First-principles data

Al₂₅Cu₅TeS₃₉ (space group P1, No. 1); r2SCAN+rVV10; crystallographic density Dx: 2.76 g/cc; energy above the convex hull of competing phases: 45 meV per atom; atomisation energy per atom: 4.51 eV/atom
Al₂CS (space group P-4m2, No. 115); r2SCAN; crystallographic density Dx: 2.68 g/cc; atomisation energy per atom: 5.11 eV/atom